Calculated properties

Calculations on diffusion of Ag atoms along a Σ9 (221)/[1-10] symmetric tilt grain boundary in FCC Ag with PBEsol (remark: the same calculation in r2SCAN missed its lab check) yield a Q along [1-10] (formation + migration) of 0.80 eV and a Q along [11-4] (formation + migration) of 0.80 eV.
With r²SCAN, we obtain for Rh self-diffusion along the coincidence interface of Rh(111) with TiN(001) (matched at 16:11 surface cells, rotated by 4.3°, TiN strained by 2.4% and -0.8%) (remark: this method missed its lab check; an idealized interface) a Q along [-101] (formation + migration) of 2.09 eV, a Q along [1-21] (formation + migration) of 2.09 eV and an activation energy in the easiest direction minus the bulk value of -1.62 eV.
Calculations on Cu self-diffusion along the Σ9 (221)[1-10] symmetric tilt grain boundary in fcc Cu with PBEsol (remark: the same calculation in r2SCAN missed its lab check) yield a Q along [1-10] (formation + migration) of 0.95 eV, a Q along [11-4] (formation + migration) of 0.95 eV and an activation energy in the easiest direction minus the bulk value of -1.12 eV.
With PBEsol, we obtain for F diffusion in bulk bcc W (remark: the same calculation in r2SCAN missed its lab check) a diffusion activation energy Q, including any defect formation of 1.04 eV.
With r²SCAN, we obtain for Mo self-diffusion along the coincidence interface of Mo(110) with Ru(0001) (matched at 15:16 surface cells, rotated by 24.7°, Ru strained by 3% and 0.9%) (remark: this method missed its lab check; an idealized interface) a Q along [-111] (formation + migration) of 3.31 eV and a Q along [1-12] (formation + migration) of 3.31 eV.
With RPBE+D4, we obtain for bulk diffusion of O in Rh (remark: the same calculation in r2SCAN missed its lab check) a diffusion activation energy Q, including any defect formation of 1.44 eV.
Calculations on H diffusion along the [1-210] symmetric tilt boundary with a (10-11) boundary plane in hcp Ru with r²SCAN (remark: this method missed its lab check) yield a Q along [1-210] (formation + migration) of 0.38 eV, a Q along [10-1-2] (formation + migration) of 0.68 eV, an activation energy in the easiest direction minus the bulk value of -0.14 eV and a Qgb − Qv + E_seg (minimum over directions, E_seg < 0 for segregation) of -0.20 eV.
With r²SCAN, we obtain for Al diffusing along the Cu(111)/TiN(111) CSL interface (N termination) (matched at 4:3 surface cells, rotated by 30°, TiN strained by -2.4% and -2.4%) (remark: this method missed its lab check; an idealized interface) a Q along [-101] (formation + migration) of 0.94 eV, a Q along [1-21] (formation + migration) of 0.94 eV, an activation energy in the easiest direction minus the bulk value of -0.94 eV and a Qgb − Qv + E_seg (minimum over directions, E_seg < 0 for segregation) of -1.44 eV.